Simulation summary

Within HISS, N occupying the oxygen site in a-InGaZnO4 cooled from the melt at 3 K/ps (at an O site originally bonded to Ga at 1.85 Å, Zn at 1.97 Å, Zn at 2.14 Å, In at 2.21 Å) (remark: a learned potential made the glass; not checked against measurements, and a related check on crystals missed; one site in one model; includes a lasting rearrangement of the glass) is found to have a (−/+) level's depth below the conduction band minimum of 1.47 eV and a (−/+) level relative to the valence band maximum of 1.98 eV.

Sb on Si's site next to interstitial N in diamond cubic Si (Fd-3m) (charge +1, spin 1/2, about Cs symmetry, nucleus: Si with 4 Si at 2.34 to 2.36 Å, 5.7 Å from the atom with the most spin, mean of 2 alike) was studied in HSE06 (remark: sensitive to the k-mesh; the isotropic part lacks core polarization), where its smallest-magnitude principal value of the ²⁹Si hyperfine tensor equals -10.2 MHz, its intermediate-magnitude principal value of the ²⁹Si hyperfine tensor equals -10.6 MHz and its largest-magnitude principal value of the ²⁹Si hyperfine tensor equals -14.0 MHz.

Within optB88-vdW//r²SCAN+rVV10, W(CO)6 adsorbed on amorphous SiO2 with 4.1 OH per nm² (1.45 nm² cell) (remark: not checked against measurements; one patch of a glass that a learned potential made; the slab has a lower form) is found to have an energy change on adsorption of the intact molecule (negative if bound) of -0.96 eV.

Within r²SCAN+rVV10, a hexagonal wurtzite Al0.67Sc0.33N(0001) slab between the Ti-terminated (111) surfaces of two TiN electrodes shorted together (8 cation planes thick, ordered alloy with zigzag chains of the rarer cation, rock-salt TiN strained to fit the film, single domain, with 1/3 N added for each outermost cation at its top interface, polarized toward the top interface, at the interface that the polarization points toward) (remark: not checked against measurements; the electrode is strained by up to 5.6%) is found to have a surface density of contacts between the film's N and the electrode's Ti of 10.9 per nm², a minimum distance between N in the film and Ti in the electrode of 1.95 angstrom, an average length of interfacial contacts between N atoms of the film and Ti atoms of the electrode of 1.97 angstrom, a surface density of contacts between the film's Sc and the electrode's Ti of 3.6 per nm², a minimum distance between Sc in the film and Ti in the electrode of 3.08 angstrom and an average length of interfacial contacts between Sc atoms of the film and Ti atoms of the electrode of 3.08 angstrom.

As on Si's site next to interstitial C in 4H-SiC (P63mc) (4H polytype, charge 0, spin 1/2, on the hexagonal site of Si, about Cs symmetry, nucleus: Si with 5 C at 1.85 to 2.16 Å, 2.16 Å from the atom with the most spin, mean of 2 alike) was studied in DD-PBE0 on HSE06 geometries, where its spin density integrated over the atom's Voronoi cell equals 0.036 electrons.

Within RPBE//r²SCAN+rVV10, the reaction O-H* + O-HfCl3* → (O)2HfCl2* + HCl (later ligand exchange; following O-H* + HfCl4 → O-HfCl3* + HCl; the grafted Hf is bonded to two O and one OH of the surface) on hydroxylated monoclinic HfO2(-111), with 2.3 terminal OH and 2.3 bridging OH per nm² (1.31 nm² cell) (remark: not checked against measurements) is found to have an energy change of reaction, final state = separated products of 0.88 eV, a ΔEr to the adsorbed product state, prior to desorption of 1.26 eV and a desorption energy of the volatile product of -0.38 eV.

the surface reaction (CH3)3CNH2(ads) + O(ads) → CH3C(CH2)(CH3)NH2(ads) + OH(ads) on Ru(0001) was studied in harmonic transition-state theory on RPBE//rev-vdW-DF2, where its log10 of the forward reaction rate per site in s⁻¹ at unit coverages and 200 °C equals -3.9, its log10 of the forward reaction rate per site in s⁻¹ at unit coverages and 300 °C equals -1.1, its log10 of the forward reaction rate per site in s⁻¹ at unit coverages and 400 °C equals 0.9 and its log10 of the reverse rate constant in s⁻¹ at 300 °C, per site at unit coverages equals 5.5.